Within Boltzmann transport at a constant relaxation time (r2SCAN's bands fitted to HSE06's, with spin-orbit coupling), La2Sc2O5 (space group No. 74) is found to have a Fermi surface complexity factor at 300 K for a hole concentration of 10²⁰ cm⁻³ of 3.2.
ordered ScSe0.5S0.5 (space group No. 160) was studied in Boltzmann transport at a constant relaxation time (r2SCAN's bands fitted to HSE06's, with spin-orbit coupling), where its Fermi surface complexity factor at 300 K for a hole concentration of 10²⁰ cm⁻³ equals 1.5.